Crystal, Symmetry, Functional, Result
Mn₄Co₃Pt, No. 47, DFT (r2SCAN), formation energy -0.2 eV per atom
La₃CrN₅, No. 140, r2SCAN with spin–orbit coupling, valence spin splitting 0.00 meV; valence spin splitting coefficient α 0.00 eV Å; conduction spin splitting 0.00 meV; conduction spin splitting coefficient α 0.00 eV Å